DFT results

* MgScSe2 [P4/mmm]: DFT (LDA) formation enthalpy -1.5 eV atom⁻¹